compound & case & method & length of the new ruthenium–hydrogen bond in the first reaction product [Å] & Mayer bond order of the first product's new ruthenium–hydrogen bond & Hirshfeld charge of Ru in the first product [e] \\
\hline
gas-phase ligand exchange Ru(Me-amd)2(CO)2 + SiH(CH3)3 → RuH(Me-amd)(CO)2 + Si(CH3)3(N(C(CH3)(NCH3))(CH3)) & Me-amd: N,N'-dimethylacetamidinate & ωB97X-V & 1.54 & 0.95 & 0.34 \\